Computed values

[r²SCAN] Sr3Ge4 (Cmcm): V/N = 29 Å^3/atom
[TASK] dysprosium oxide fluoride (DyOF) (F-43m) (remark: 4f levels left out): calculated E_g^dir − E_g (TASK) = 0.05 eV
[r2SCAN+rVV10] BiInSe2 (P21/m): K_0 = 28 GPa
[r²SCAN] Pd4Ge3As9 (R3): theoretical density = 6.81 g cm⁻³, energy above the lowest-energy combination of other phases = 33 meV per atom, E_coh per atom = 3.60 eV per atom, density of states at the Fermi energy = 0.30 per eV per atom